Simulation summary

Q: What does HISS give for Hf substituting for Sc (next to 4 Cu, 7 Ga and 4 Sc) in Sc3Cu2Ga3 (Cmcm) (1 in 18)?
A: The DOS near E<sub>F</sub> (about ±0.4 eV) is 0.369 states/eV per atom.

Q: What does SG4 give for an arsenic substitutional on antimony (5-fold site) in Sr<sub>2</sub>Rh<sub>4</sub>BiSb<sub>3</sub> (C222, No. 21) (1 in 9)?
A: The DOS near E<sub>F</sub> (about ±0.4 eV) is 0.662 states/eV per atom.

Q: What does PBEsol give for a zirconium substitutional on tantalum in TaSiC<sub>2</sub> (P-4m2, No. 115) (1 in 8)?
A: The DOS near E<sub>F</sub> (about ±0.4 eV) is 0.265 states/eV per atom.

Task: estimate the PBEsol result for La<sub>2</sub>GaAl<sub>5</sub> (Amm2, No. 38).
Answer: DOS near E<sub>F</sub> (about ±0.4 eV) 0.349 states/eV per atom

Q: What does r2SCAN give for Al substituting for Si (next to 3 Ge, 3 Mo, 2 Si and 2 Ta) in TaMo3Ge4Si4 (Pm) (1 in 8)?
A: The DOS near E<sub>F</sub> (about ±0.4 eV) is 0.287 states/eV per atom.

Q: What does PBEsol give for Ca<sub>2</sub>Pd<sub>4</sub>AlGe<sub>3</sub> (P-4m2, No. 115)?
A: The DOS near E<sub>F</sub> (about ±0.4 eV) is 0.505 states/eV per atom.

Task: estimate the r2SCAN result for a nitrogen substitutional on selenium in Sc<sub>2</sub>CuSe (P2<sub>1</sub>/m, No. 11) (1 in 8).
Answer: DOS near E<sub>F</sub> (about ±0.4 eV) 0.634 states/eV per atom

Task: estimate the HSE06 result for Ba<sub>2</sub>AgZn<sub>4</sub>Al<sub>3</sub> (P-4m2, No. 115).
Answer: DOS near E<sub>F</sub> (about ±0.4 eV) 0.421 states/eV per atom

Q: What does LDA give for PdNiGe (P4/nmm, No. 129)?
A: The DOS near E<sub>F</sub> (about ±0.4 eV) is 0.236 states/eV per atom.

Q: What does LDA give for Pd<sub>9</sub>Au<sub>2</sub>Zn (P4/mmm, No. 123)?
A: The DOS near E<sub>F</sub> (about ±0.4 eV) is 1.085 states/eV per atom.

Q: What does HSE06 give for a neutral vanadium monovacancy in ZrVSe<sub>4</sub> (P2<sub>1</sub>, No. 4) (24-atom cell)?
A: The DOS near E<sub>F</sub> (about ±0.4 eV) is 0.272 states/eV per atom, the spin polarization P close to the Fermi level is 6.74 %, the net magnetic moment of the simulation cell (spin only) is 1.249 μ_B and the maximum site-projected spin moment is 1.643 μ_B.

Q: What does PBEsol give for MnFeCoPd (P4mm, No. 99)?
A: The DOS near E<sub>F</sub> (about ±0.4 eV) is 1.237 states/eV per atom, the spin polarization P close to the Fermi level is 12.46 % and the maximum site-projected spin moment is 2.685 μ_B.

Task: estimate the SCAN result for Li<sub>2</sub>CaZrAs<sub>4</sub> (P4mm, No. 99).
Answer: DOS near E<sub>F</sub> (about ±0.4 eV) 0.259 states/eV per atom

Q: What does PBEsol give for a silicon substitutional on gallium in CaMg<sub>5</sub>Ga<sub>2</sub> (Immm, No. 71) (1 in 6)?
A: The DOS near E<sub>F</sub> (about ±0.4 eV) is 0.378 states/eV per atom.

Q: What does r2SCAN give for Mn substituting for Pt in CoPt2Ni9 (P4/mmm) (1 in 8)?
A: The DOS near E<sub>F</sub> (about ±0.4 eV) is 1.002 states/eV per atom, the spin polarization P close to the Fermi level is -69.56 %, the net magnetic moment of the simulation cell (spin only) is 42.2 μ_B and the maximum site-projected spin moment is 3.748 μ_B.

Q: What does r2SCAN+D3(BJ) give for Sc substituting for Ta in TaS2 (R-3m) (14.3% Sc) (remark: doubtful: the cells may differ in a second way, such as a distortion that only some of them made, so their differences needn't come from the stated change)?
A: The DOS near E<sub>F</sub> (about ±0.4 eV) is 0.304 states/eV per atom.